transition-state theory on r2SCAN+rVV10 gives the reaction OH* + H2O2 → OOH* + H2O (surface group's replacement) on hydroxylated (001) surface of anatase TiO$_2$, bearing 4.7 terminal OH groups per square nanometre (1.28 nm² supercell) (remark: not checked against measurements; a higher saddle may lie on the way; the products lie above the transition state) a log rate (base 10, s⁻¹ per free site) with the gas at 1 Torr as the initial state, at 200 °C of 4.2, a log rate (base 10, s⁻¹ per free site) with the gas at 1 Torr as the initial state, at 300 °C of 3.6, a log rate (base 10, s⁻¹ per free site) with the gas at 1 Torr as the initial state, at 400 °C of 3.3, a log10 of the surface reaction rate constant in s⁻¹, starting from the adsorbed state, at 100 °C of 6.2, a log10 of the surface reaction rate constant in s⁻¹, starting from the adsorbed state, at 200 °C of 7.6 and a log10 of the surface reaction rate constant in s⁻¹, starting from the adsorbed state, at 300 °C of 8.6.
r2SCAN on r2SCAN+rVV10 geometries gives a surface Al atom (bonded to 9 Al, and to Si of the adsorbate; 0.2 Å above the adsorbate-free surface's top heavy atom) beside intact adsorbed SiHCl3 on pristine aluminum (111) substrate (surface coverage 0.91 nm⁻²) (remark: partly dissociated, with a bond stretched by over 18%; at best metastable, as a reacted form is lower) a ground-state q$_{Bader}$(Al) of 0.53 e and a Bader charge on Al in the core-hole state, including the charge of the hole of -1.00 e.
PBEsol ΔSCF on r2SCAN+rVV10 geometries gives a Zr atom (in C9H17N2Zr; bonded to 2 N and 5 C, and to O of the surface) of the adsorbed product of the step O-H* + ZrCp(NMe2)3 → O-Zr(C5H5)(NMe2)2* + HNMe2 on Ge(100)(2×1) with 0.5 ML OH and 0.5 ML H paired on each dimer, with OH confined to one side of the row (surface coverage 0.78 nm⁻²) (remark: not checked against measurements; the product may have lower forms; less sure for a transition metal in a compound) a Zr 3d5/2 chemical shift relative to Zr bonded to 3 N and 5 C in gaseous cyclopentadienyltris(dimethylamido)zirconium of -0.29 eV.
RPBE ΔSCF on r2SCAN+rVV10 geometries predicts that a surface Ta atom (bonded to 5 N, and to I of the adsorbate; 0.6 Å below the adsorbate-free surface's top heavy atom; one of 4 alike) beside reacted SiI4 (split into I2Si (on Ta) and 2 × I (on Ta)) on clean c-TaN(100) with a distorted structure (surface coverage 0.65 nm⁻²) (remark: its lab check passed, but had no case like this; the thin slab distorts; the surface is metastable, as it has a lower form; the slab is probably too thin, so it may be 0.4 eV off; its calibration, in a metal, may not carry over; other products may be lower) has a BE(Ta 4f7/2) relative to the Fermi edge with single-line experimental calibration of 23.81 eV.
r2SCAN on PBEsol geometries predicts that randomly placed P atoms on Al sites in NiAl in Pm-3m, #221 (24% of Al sites, equivalent to 11.8 per 100 total lattice sites) (remark: many defects may have changed form on relaxing; not fully relaxed) has a Fermi-level DOS per atom of 0.31 states/(eV atom).
DD-r2SCAN gives the v$_\text{Ge}$–O$_\text{i}$ complex in zinc-blende SiGe (chemically ordered alloy, total spin moment of 0 μ_B in the 0 charge state and 1 μ_B in the -1 charge state, with the -1 state in a metastable geometry) (remark: such barriers missed their lab check, and real ones can be far lower) a nonradiative electron capture barrier in the Marcus approximation, charge state 0 before capture of 0.27 eV and a Marcus hole-capture barrier, q = -1 of 0.35 eV.
RPBE//r2SCAN+rVV10 gives the etch step (*O)SiF3 + HCl(g) → *OH + SiClF3(g) (HCl breaking the last Si-O back bond; once the site has reacted with 2 HF; the site also has a dative bond to *NH2) on a-Si$_2$N$_2$O slab carrying 1.7 NH$_2$, 3.4 OH and 3.4 NH per nm² of surface (at the Si that loses its 1.77 Å bond, starting from F at 1.64, 1.64, 1.67 Å, N at 1.75 Å and O at 1.77 Å, 1.18 nm² surface cell) (remark: not checked against measurements; its edge-sharing tetrahedra may be unusually reactive; one patch of a glass that a learned potential made; one site of one small amorphous model; the by-product is still bonded; the reference surface relaxed to a lower form; the surface is metastable, as it has a lower form) a reaction energy before product desorption (relative to isolated reactants) of 0.60 eV.
r2SCAN meta-GGA predicts that the C$_\text{As}$–Si$_\text{B}$ complex in cubic BAs in F-43m, #216 (charge 0, C3v symmetry, local vibrational mode: the 8th highest of 9, 2-fold degenerate, in a phonon gap) (remark: its lab check passed, but had no case like this) has an ω$_{harm}$ of 417 1/cm, a harmonic wavenumber ν̃ with the defect's carbon-12 atom replaced by carbon-13 of 413 1/cm and a harmonic frequency with the defect's ²⁸Si replaced by ³⁰Si of 413 1/cm.